Formula & Functional & Remark & Result \\
\hline
amorphous Si$_{47}$Te$_{27}$Se$_{26}$ (at.%) & r²SCAN+rVV10 & a learned potential made the glass; this method failed its lab check; its conductivities tend to be low & Allen–Feldman κ at 600 K 0.160 W/mK \\
amorphous Si$_{0.95}$Al$_{0.05}$O$_{1.34}$N$_{0.42}$ & r²SCAN+rVV10 & a learned potential made the glass; this method failed its lab check; its conductivities tend to be low & Allen–Feldman κ at 600 K 1.24 W/mK \\
amorphous Sb$_{34}$Se$_{37}$S$_{29}$ (at.%) & r²SCAN+rVV10 & a learned potential made the glass; this method failed its lab check; its conductivities tend to be low & Allen–Feldman κ at 100 K 0.153 W/mK; Allen–Feldman κ at 150 K 0.163 W/mK; Allen–Feldman κ at 200 K 0.168 W/mK; Allen–Feldman κ at 250 K 0.170 W/mK; Allen–Feldman κ at 400 K 0.173 W/mK; Allen–Feldman κ at 500 K 0.173 W/mK \\
amorphous Ti67Nb17Ga9Zr7 oxide & r²SCAN+rVV10 & a learned potential made the glass; this method failed its lab check; its conductivities tend to be low & Allen–Feldman κ at 100 K 0.493 W/mK; Allen–Feldman κ at 150 K 0.718 W/mK; Allen–Feldman κ at 200 K 0.883 W/mK; Allen–Feldman κ at 250 K 1.00 W/mK; Allen–Feldman κ at 400 K 1.19 W/mK; Allen–Feldman κ at 500 K 1.25 W/mK \\
amorphous ZrO$_2$–SiO$_2$ (79 mol% ZrO$_2$, 21 mol% SiO$_2$) & r²SCAN+rVV10 & a learned potential made the glass; this method failed its lab check; its conductivities tend to be low & Allen–Feldman κ at 100 K 0.465 W/mK; Allen–Feldman κ at 150 K 0.655 W/mK; Allen–Feldman κ at 200 K 0.788 W/mK; Allen–Feldman κ at 250 K 0.881 W/mK; Allen–Feldman κ at 400 K 1.03 W/mK; Allen–Feldman κ at 500 K 1.08 W/mK \\
amorphous Zr41Hf37La22 oxide & r²SCAN+rVV10 & a learned potential made the glass; this method failed its lab check; its conductivities tend to be low & Allen–Feldman κ at 600 K 0.948 W/mK \\
amorphous Si$_{0.92}$Zr$_{0.08}$O$_{0.23}$N$_{1.18}$ & r²SCAN+rVV10 & a learned potential made the glass; this method failed its lab check; its conductivities tend to be low & Allen–Feldman κ at 600 K 1.57 W/mK \\
amorphous Y$_{0.63}$Sc$_{0.21}$Zr$_{0.09}$Hf$_{0.07}$O$_{1.05}$N$_{0.35}$ & r²SCAN+rVV10 & a learned potential made the glass; this method failed its lab check; its conductivities tend to be low & Allen–Feldman κ at 100 K 0.479 W/mK; Allen–Feldman κ at 150 K 0.654 W/mK; Allen–Feldman κ at 200 K 0.773 W/mK; Allen–Feldman κ at 250 K 0.853 W/mK; Allen–Feldman κ at 400 K 0.971 W/mK; Allen–Feldman κ at 500 K 1.00 W/mK \\
amorphous (In$_2$O$_3$)$_{0.528}$(SnO$_2$)$_{0.283}$(ZnO)$_{0.142}$(Al$_2$O$_3$)$_{0.047}$ & r²SCAN+rVV10 & a learned potential made the glass; this method failed its lab check; its conductivities tend to be low & Allen–Feldman κ at 100 K 0.443 W/mK; Allen–Feldman κ at 150 K 0.588 W/mK; Allen–Feldman κ at 200 K 0.690 W/mK; Allen–Feldman κ at 250 K 0.760 W/mK; Allen–Feldman κ at 400 K 0.866 W/mK; Allen–Feldman κ at 500 K 0.897 W/mK \\
amorphous B$_{58}$C$_8$H$_9$Si$_{25}$ (ρ = 1.872 g/cm³) & r²SCAN+rVV10 & a learned potential made the glass; this method failed its lab check; its conductivities tend to be low & Allen–Feldman κ at 100 K 0.314 W/mK; Allen–Feldman κ at 150 K 0.456 W/mK; Allen–Feldman κ at 200 K 0.554 W/mK; Allen–Feldman κ at 250 K 0.620 W/mK; Allen–Feldman κ at 400 K 0.724 W/mK; Allen–Feldman κ at 500 K 0.755 W/mK \\
amorphous As43Se57 & r²SCAN+rVV10 & a learned potential made the glass; this method failed its lab check; its conductivities tend to be low & Allen–Feldman κ at 100 K 0.137 W/mK; Allen–Feldman κ at 150 K 0.147 W/mK; Allen–Feldman κ at 200 K 0.151 W/mK; Allen–Feldman κ at 250 K 0.153 W/mK; Allen–Feldman κ at 400 K 0.156 W/mK; Allen–Feldman κ at 500 K 0.157 W/mK \\
amorphous Sn$_{15}$Ge$_{20}$As$_{30}$Te$_{35}$ (at.%) & r²SCAN+rVV10 & a learned potential made the glass; this method failed its lab check; its conductivities tend to be low & Allen–Feldman κ at 100 K 0.146 W/mK; Allen–Feldman κ at 150 K 0.152 W/mK; Allen–Feldman κ at 200 K 0.155 W/mK; Allen–Feldman κ at 250 K 0.156 W/mK; Allen–Feldman κ at 400 K 0.158 W/mK; Allen–Feldman κ at 500 K 0.158 W/mK \\
amorphous Ge$_{28}$Sb$_9$Te$_{63}$ (at.%) & r²SCAN+rVV10 & a learned potential made the glass; this method failed its lab check; its conductivities tend to be low & Allen–Feldman κ at 100 K 0.135 W/mK; Allen–Feldman κ at 150 K 0.140 W/mK; Allen–Feldman κ at 200 K 0.142 W/mK; Allen–Feldman κ at 250 K 0.143 W/mK; Allen–Feldman κ at 400 K 0.144 W/mK; Allen–Feldman κ at 500 K 0.144 W/mK \\
amorphous Si$_{29}$As$_{38}$Se$_{33}$ (at.%) & r²SCAN+rVV10 & a learned potential made the glass; this method failed its lab check; its conductivities tend to be low & Allen–Feldman κ at 100 K 0.144 W/mK; Allen–Feldman κ at 150 K 0.157 W/mK; Allen–Feldman κ at 200 K 0.163 W/mK; Allen–Feldman κ at 250 K 0.167 W/mK; Allen–Feldman κ at 400 K 0.172 W/mK; Allen–Feldman κ at 500 K 0.173 W/mK \\
amorphous Si$_{0.3}$Zr$_{0.27}$Hf$_{0.24}$Al$_{0.19}$O$_{1.14}$N$_{0.51}$ & r²SCAN+rVV10 & a learned potential made the glass; this method failed its lab check; its conductivities tend to be low & Allen–Feldman κ at 600 K 0.997 W/mK \\
amorphous (Ta$_2$O$_5$)$_{0.5}$(Ga$_2$O$_3$)$_{0.164}$(TiO$_2$)$_{0.276}$(Nb$_2$O$_5$)$_{0.06}$ & r²SCAN+rVV10 & a learned potential made the glass; this method failed its lab check; its conductivities tend to be low & Allen–Feldman κ at 600 K 0.892 W/mK \\
amorphous (SnO$_2$)$_{0.561}$(Al$_2$O$_3$)$_{0.223}$(Ga$_2$O$_3$)$_{0.216}$ & r²SCAN+rVV10 & a learned potential made the glass; this method failed its lab check; its conductivities tend to be low & Allen–Feldman κ at 600 K 1.03 W/mK \\
amorphous Al57Hf43 oxynitride with 50% N & r²SCAN+rVV10 & a learned potential made the glass; this method failed its lab check; its conductivities tend to be low & Allen–Feldman κ at 600 K 1.02 W/mK \\
amorphous ZrO$_2$–Bi$_2$O$_3$–TiO$_2$ (90.1 mol% ZrO$_2$, 4.7 mol% Bi$_2$O$_3$, 5.2 mol% TiO$_2$) & r²SCAN+rVV10 & a learned potential made the glass; this method failed its lab check; its conductivities tend to be low & Allen–Feldman κ at 600 K 1.14 W/mK \\
amorphous Ge$_{27}$Si$_{22}$Sb$_{12}$Se$_{39}$ (at.%) & r²SCAN+rVV10 & a learned potential made the glass; this method failed its lab check; its conductivities tend to be low & Allen–Feldman κ at 100 K 0.167 W/mK; Allen–Feldman κ at 150 K 0.179 W/mK; Allen–Feldman κ at 200 K 0.185 W/mK; Allen–Feldman κ at 250 K 0.188 W/mK; Allen–Feldman κ at 400 K 0.191 W/mK; Allen–Feldman κ at 500 K 0.192 W/mK \\
amorphous (TiO$_2$)$_{0.451}$(La$_2$O$_3$)$_{0.22}$(HfO$_2$)$_{0.329}$ & r²SCAN+rVV10 & a learned potential made the glass; this method failed its lab check; its conductivities tend to be low & Allen–Feldman κ at 100 K 0.385 W/mK; Allen–Feldman κ at 150 K 0.535 W/mK; Allen–Feldman κ at 200 K 0.647 W/mK; Allen–Feldman κ at 250 K 0.727 W/mK; Allen–Feldman κ at 400 K 0.857 W/mK; Allen–Feldman κ at 500 K 0.898 W/mK \\
amorphous La$_{0.39}$Hf$_{0.33}$Zr$_{0.28}$O$_{0.85}$N$_{0.64}$ & r²SCAN+rVV10 & a learned potential made the glass; this method failed its lab check; its conductivities tend to be low & Allen–Feldman κ at 600 K 0.844 W/mK \\
amorphous Si$_{0.54}$Al$_{0.46}$O$_{0.87}$N$_{0.6}$ & r²SCAN+rVV10 & a learned potential made the glass; this method failed its lab check; its conductivities tend to be low & Allen–Feldman κ at 100 K 0.493 W/mK; Allen–Feldman κ at 150 K 0.774 W/mK; Allen–Feldman κ at 200 K 0.985 W/mK; Allen–Feldman κ at 250 K 1.14 W/mK; Allen–Feldman κ at 400 K 1.41 W/mK; Allen–Feldman κ at 500 K 1.51 W/mK \\
amorphous (SiO$_2$)$_{0.443}$(HfO$_2$)$_{0.42}$(Al$_2$O$_3$)$_{0.136}$ & r²SCAN+rVV10 & a learned potential made the glass; this method failed its lab check; its conductivities tend to be low & Allen–Feldman κ at 100 K 0.335 W/mK; Allen–Feldman κ at 150 K 0.464 W/mK; Allen–Feldman κ at 200 K 0.558 W/mK; Allen–Feldman κ at 250 K 0.629 W/mK; Allen–Feldman κ at 400 K 0.754 W/mK; Allen–Feldman κ at 500 K 0.797 W/mK \\